- CeCoSb2 in P4/nmm: PBEsol+SOC theoretical VBM–CBM gap 0.00 eV
- Bi7SbS12 in Pm, monoclinic: M06-2X theoretical VBM–CBM gap 4.27 eV